{"compound": "K2NaLiTeSe", "space_group": "I212121", "method": "r2SCAN+D4", "remark": "doubtful: it includes the strain energy of another functional's geometry", "energy of mixing from K2NaLiTe2 and K2NaLiSe2 in the P-4m2 structure [meV/atom]": 11.96}